Computed values

## TiN(100) (bare) vs. a-Si3N4 (NH2: 4.3 nm⁻², NH: 4.3 nm⁻²), initial uptake of tricarbonyl(trimethylenemethane)ruthenium after the inhibitor benzenethiol (100 Pa; a full layer wherever it stays), precursor pressure at the surface 10 Pa
transition-state theory on r2SCAN+rVV10 (no better than guessing on published processes) results
remark: this method missed its lab check on sticking probabilities; first steps on ideal surfaces, not a film's selectivity; one patch of a glass that a learned potential made; the limits are for a further step that takes 1 s or no time; the slab has a lower form; this approach missed its lab check on selectivity; uptake on TiN(100) is rough
lower limit of log10(uptake rate on TiN(100) / uptake rate on Si3N4) at 150 °C: -8.5
lower limit of log10(uptake rate on TiN(100) / uptake rate on Si3N4) at 250 °C: -7.2
lower limit of log10(uptake rate on TiN(100) / uptake rate on Si3N4) at 350 °C: -6.4
upper estimate of the log10 relative uptake rate, TiN (100) versus Si3N4, at 150 °C: -2.0
upper estimate of the log10 relative uptake rate, TiN (100) versus Si3N4, at 250 °C: -0.2
upper estimate of the log10 relative uptake rate, TiN (100) versus Si3N4, at 350 °C: -0.5